First-principles data

Formula; Space group; Case; measured; Theory; Result
LiAlF4; P21/c; element: F; -; r2SCAN, with a core hole; largest F 1s core-level shift between any two sites 1.29 eV
Ag2SnTe2S; Cc; (110) surface; -; r2SCAN meta-GGA; surface formation energy 0.21 J m-2
Li12AgPa3Se16; C2; -; -; r2SCAN meta-GGA; ΔHf -1.29 eV atom⁻¹
Nb3Si; I-4; -; Nb3Si (Ti3P type, P42/n): density 7.53 g/cm³; r2SCAN meta-GGA; "theoretical density 7.48 g/cc; E_hull (compound itself excluded from the hull) 47 meV atom⁻¹; cohesive energy of the solid 6.44 eV atom⁻¹; density of states at the Fermi energy 0.69 per eV per atom"